At the HSE06+D3(BJ) level, C8H20AsLiO4 in C2/c, no. 15 (P = 9 GPa) shows a magnetization M of 0.06 Bohr magnetons per atom.

At the TM level, Zr3Fe2Rh in P4/mmm shows a magnetization M of 0.16 Bohr magnetons per atom.

At the r²SCAN level, ordered MoBr3.5Cl0.5 in Cm, no. 8 shows a magnetization M of 0.20 Bohr magnetons per atom.

At the PBEsol level, BaMn2Ge2 in I4/mmm, no. 139 (antiferromagnetic order between adjacent (110) planes) shows a magnetization M of 0.00 Bohr magnetons per atom.

According to LDA, HfV3S5Te3 in P3m1, no. 156 has a magnetization M of 0.16 Bohr magnetons per atom.

According to PBEsol, TaVAu4Ni2 in C222, no. 21 (with the lattice vectors of TaVPt4Ni2) has a magnetization M of 0.28 Bohr magnetons per atom.

At the r²SCAN level, Co2Cu3In5 in P3m1 (at 8 GPa) shows a magnetization M of 0.26 Bohr magnetons per atom.

At the vdW-DF2 level, Ag2Sb2MnSe6 in C2, no. 5 (ordered, space group C2, 44% unlike pairs) shows a magnetization M of 0.32 Bohr magnetons per atom.

According to PBEsol+SOC, Pb2RuBiO6 in Fm-3m, no. 225 has a magnetization M of 0.29 Bohr magnetons per atom.

At the r²SCAN level, CaFe2Si2 in I4/mmm, no. 139 (-3% [001] uniaxial strain) shows a magnetization M of 0.81 Bohr magnetons per atom.

At the PBEsol level, FeCu3C6N6 in P-31m, no. 162 ((11-20) biaxial strain, ε_∥ = -1.5%, ε_⊥ = 0) shows a magnetization M of 0.06 Bohr magnetons per atom.

At the PBEsol level, Li2MnSiSe4 in I-4 shows a magnetization M of 0.00 Bohr magnetons per atom.

According to r²SCAN, Hf3FeIr2 in P4/mmm, no. 123 ((001) biaxial strain, ε = +1.2%) (remark: doubtful) has a magnetization M of 0.26 Bohr magnetons per atom.

According to BEEF-vdW, ZrRuCo4 in F-43m has a magnetization M of 1.08 Bohr magnetons per atom.

According to r²SCAN, Ni5Cu in P-6m2, no. 187 ((0001) biaxial strain, ε = -1.5%) has a magnetization M of 0.56 Bohr magnetons per atom.

At the r²SCAN level, Fe3In in Pm-3n, no. 223 (with the lattice vectors of Fe3Cd) shows a magnetization M of 1.97 Bohr magnetons per atom.